First-principles data

Q: What does PET-MAD-S 1.6 (machine-learned potential) give for Pd1 Sc1 Si1 in #187 (remark: without LO-TO splitting)?
A: The highest zone-center phonon is 335 cm⁻¹.

Q: What does PBEsol give for Mg3Gd2Ni2 in Cmmm (remark: without LO-TO splitting)?
A: The highest zone-center phonon is 228 cm⁻¹.

Task: estimate the PET-OMat-S (machine-learned potential) result for Ba2Pd6GaAl in R-3 (remark: without LO-TO splitting).
Answer: highest zone-center phonon 329 cm⁻¹

Q: What does PET-OMat-S (machine-learned potential) give for V3Ga2 in P4/mbm (remark: without LO-TO splitting)?
A: The highest zone-center phonon is 352 cm⁻¹.